| Crystal | Space group | Case | Functional | Remark | Result | expt. |
|---|---|---|---|---|---|---|
| Zr2HfGeO8 | Cm | - | BLYP | doubtful | hole eff. mass (directional harmonic avg.) 6.258 m₀ | - |
| wurtzite MgTe | P63mc | -0.5% biaxial strain in the (0001) plane | r2SCAN | - | hole eff. mass (directional harmonic avg.) 0.508 m₀; elastic strain energy 0.375 meV per atom; half-trace of the in-plane stress tensor (compression negative) -0.340 GPa | - |
| PbZnSSe | P3m1 | - | PBEsol | - | hole eff. mass (directional harmonic avg.) 0.784 m₀ | - |
| trigonal ordered WS₀.₂₅Se₁.₇₅ | P3m1 | -1% [112̄0] uniaxial strain | LDA | - | hole eff. mass (directional harmonic avg.) 0.953 m₀ | - |
| Mo2SSe3 | P-3m1 | -1.5% biaxial strain in the (0001) plane | r2SCAN+D3(BJ) | - | hole eff. mass (directional harmonic avg.) 1.212 m₀ | - |
| Al2TeSe | P-6m2 | - | LDA | - | hole eff. mass (directional harmonic avg.) 0.293 m₀; Hill-averaged shear modulus GH 17.33 GPa; E_VRH 43.65 GPa; single-crystal elastic constant C11 83.61 GPa; single-crystal elastic constant C12 22.88 GPa | - |
| W2Mo2Se5Te3 | P3m1 | +2.4% shear strain between [11-20] and [1-100] | PBE+D3(BJ) | doubtful: the gap is so narrow that the bands may be inverted | hole eff. mass (directional harmonic avg.) 1.173 m₀ | - |
| orthorhombic ordered In₀.₅Al₀.₅As | Pmn2₁ | - | PBEsol | - | hole eff. mass (directional harmonic avg.) 0.126 m₀ | - |
| hexagonal ordered InGa₀.₅Al₀.₅O₃ | P6̄m2 | - | mBJ | - | hole eff. mass (directional harmonic avg.) 2.610 m₀ | - |
| hexagonal NaNbS₂ | P6₃/mmc | (101̄0) in-plane biaxial strain of -1.5% | PBEsol | - | hole eff. mass (directional harmonic avg.) 0.632 m₀; elastic strain energy 4.383 meV per atom; half-trace of the in-plane stress tensor (compression negative) -2.703 GPa | - |
| cubic ordered Ba₀.₇₅Sr₀.₂₅O | Pm3̄m | +4.5% strain along the [001] axis, no transverse cell relaxation | optB88-vdW | - | hole eff. mass (directional harmonic avg.) 0.949 m₀; elastic strain energy 16.50 meV per atom; uniaxial stress (tension positive) 5.155 GPa | - |
| tridymite-type aluminum phosphate | P6₃mc | - | PBE+D3(BJ) | doubtful | hole eff. mass (directional harmonic avg.) 1.729 m₀ | - |
| Pb2ZrTiO6 | R3m | +1% biaxial strain in the (0001) plane, other dimensions held | mBJ | - | hole eff. mass (directional harmonic avg.) 0.783 m₀ | - |
| 15R-silicon carbide | - | +2.4% biaxial strain parallel to (0001), zero out-of-plane strain | PBEsol | - | hole eff. mass (directional harmonic avg.) 0.515 m₀; elastic strain energy 21.30 meV per atom; half-trace of the in-plane stress tensor (compression negative) 13.11 GPa | unstrained SiC (4H, P63mc): hole mass 1 m_e (density-of-states) |
| monoclinic silica | Cc | - | PBEsol+D3(BJ) | doubtful | hole eff. mass (directional harmonic avg.) 2.829 m₀ | - |
| rhombohedral aluminum selenide | R3 | (0001) in-plane biaxial strain of +1.5% | PBEsol | - | hole eff. mass (directional harmonic avg.) 1.232 m₀; elastic strain energy 2.843 meV per atom; half-trace of the in-plane stress tensor (compression negative) 1.284 GPa | - |
| trigonal YGaAlN₃ | P3m1 | - | PBEsol | - | hole eff. mass (directional harmonic avg.) 0.547 m₀ | - |
| rhombohedral barium titanate | - | - | PBE | doubtful | hole eff. mass (directional harmonic avg.) 1.663 m₀ | - |
| W4S7Se | P3m1 | - | PBE+D3(BJ) | - | hole eff. mass (directional harmonic avg.) 0.810 m₀ | - |
| RbH2PO3Te | Cm | on the lattice of KH2PO3Te | PBEsol | doubtful | hole eff. mass (directional harmonic avg.) 1.390 m₀ | - |
| trigonal AuCu₂I₃ | P3m1 | +1.2% [112̄0] uniaxial strain | GLLB-SC | - | hole eff. mass (directional harmonic avg.) 0.447 m₀ | - |
| NaGaSiO4 | I212121 | at 3 GPa | r2SCAN | - | hole eff. mass (directional harmonic avg.) 3.360 m₀ | - |
| natisite-type lithium titanium silicate | - | (001) in-plane biaxial strain of +0.75% | r2SCAN | - | hole eff. mass (directional harmonic avg.) 1.505 m₀; elastic strain energy 0.716 meV per atom; half-trace of the in-plane stress tensor (compression negative) 1.762 GPa | - |
| cubic ordered Ga₀.₂₅Al₀.₇₅N | P4̄3m | - | LDA | - | hole eff. mass (directional harmonic avg.) 0.637 m₀ | - |
| Ge3N4 | Fd-3m | on the lattice of Si3N4 | PBE | - | hole eff. mass (directional harmonic avg.) 0.888 m₀ | - |
| trigonal La₂Y₂Lu₂O₉ | P3m1 | - | LDA | doubtful | hole eff. mass (directional harmonic avg.) 5.303 m₀ | - |
| Mg4HfSiO8 | C2/m | +2% uniaxial strain along [010] | PBE | doubtful | hole eff. mass (directional harmonic avg.) 4.955 m₀ | - |
| boehmite (HAlO₂) | Cmc2₁ | +1.6% biaxial strain parallel to (010), zero out-of-plane strain | mBJ | doubtful | hole eff. mass (directional harmonic avg.) 1.415 m₀ | - |
| ScAlN2 | R-3m | +1% biaxial strain in the (10-10) plane | r2SCAN+rVV10 | - | hole eff. mass (directional harmonic avg.) 0.489 m₀ | - |
| trigonal Ga₅BP₆ | P3m1 | - | PBEsol | - | hole eff. mass (directional harmonic avg.) 0.221 m₀ | - |
| In4Ga2P3As3 | Cm | -2% uniaxial strain along [001] | PBEsol | doubtful: the gap is so narrow that the bands may be inverted | hole eff. mass (directional harmonic avg.) 0.061 m₀ | - |
| tetragonal Cs₂PbSnCl₆ | P4/mmm | under +5.4% shear between [110] and [001] | PBEsol | - | hole eff. mass (directional harmonic avg.) 0.116 m₀; elastic strain energy 1.584 meV per atom; shear component of the stress tensor 0.272 GPa | - |